Computed values

crystal; case; theory; remark; result
sapphire (aluminum(III) oxide); Mo_i defect, charge +1, spin 1/2, about Ci symmetry, nucleus: Al with 6 O at 1.84 to 1.97 Å, 3.69 Å from the atom with the most spin, mean of 2 alike; DD-PBE0 on HSE06 geometries; -; "quadrupole coupling constant CQ(²⁷Al) -2.98 MHz; Voronoi spin population of the atom 0.002 electrons"
α-cristobalite SiO2(101) with 4.9 single silanols per nm²; "etch step (*O)3SiF + HF(g) + H2O(g) → (*O)2SiF2 + *OH + H2O(g) (HF breaking the Si-O back bond, with H2O as the proton's relay; biaxially strained by -4%), 1.50 nm² cell"; HSE06-D3(BJ)//r²SCAN+rVV10 with a ωB97M-V cluster correction; not checked against measurements; "energy of co-adsorption of both molecules prior to reaction (exothermic negative) -1.15 eV; reaction energy from separated reactants to separated products 0.25 eV; final-state energy relative to the separated reactants (products still adsorbed) -0.10 eV"
β-Si3N4(0001) terminated with 6.0 NH2 and 6.0 NH groups per nm²; reaction N-H* + SiMe(OMe)3 → N-SiMe(OMe)2* + MeOH (first ligand exchange), computational cell spanning 1.50 nm^2; HSE06-D3(BJ)//r²SCAN+rVV10; "r2SCAN+rVV10 missed its lab check on barriers; a higher saddle may lie on the way"; "activation energy from the adsorbed state 1.15 eV; energy of the transition state with respect to the infinitely separated reactants 0.45 eV; ΔE‡_rev (adsorbed products → TS) 0.74 eV; overall barrier height including desorption, max(Ej − Ei) over all states i and later states j 1.15 eV"
hydrogen interstitial (H_i) in a-In-Ga-Zn-O with In:Ga:Zn = 2:1:3; -; HSE06 + transition-state theory with r²SCAN prefactors; "a learned potential made the glass; the activation energy is too high, to judge by measurements"; sample-to-sample standard deviation of the diffusion activation energy, charge +1, 100–400 °C 0.15 eV